1. C13H9Cu2IN4 (P2_1/m, No. 11): HSE06 theoretical band gap 2.39 eV
2. AgFeMo2O8 (C2/c, No. 15): HSE06 theoretical least direct gap 2.90 eV
3. Ta2Ni9Ag (P4/mmm): r2SCAN states at the Fermi level per eV per atom of its element (Ta 5d) 0.17, states at the Fermi level per eV per atom of its element (Ni 3d) 0.22, states at the Fermi level per eV per atom of its element (Ag 4d) 0.13
4. CMgSc2 (R-3m, No. 166): r2SCAN net magnetic moment 0.00 μB per atom